Simulation summary

* Mn substituting for Al at the coincidence interface of Al3Sc(111) with N-terminated WC-type TaN(0001), one solute atom per 0.87 nm², matched at 1:4 surface cells, rotated by 0°, TaN strained by -1.6% and -1.6%: RPBE (remark: not checked against measurements; an idealized interface, with no sites tried inside the TaN) E_seg,min (from a substitutional site in bulk Al3Sc, negative if bound) -0.01 eV